Simulation summary

Crystal; Space group; Functional; Result
In2K2CsI5; C2/m, #12; PBEsol; "mean bond length at the Cs site for 6-fold coordination 3.720 Å; mean bond length at the K site for 6-fold coordination 3.509 Å"
InTlRbCsTe2; Pm, #6; r2SCAN; "mean bond length at the Cs site for 6-fold coordination 3.848 Å; mean bond length at the Rb site for 6-fold coordination 3.705 Å"
Cs2Rb2Br3I; Cmmm; r2SCAN; mean bond length at the Cs site for 6-fold coordination 3.631 Å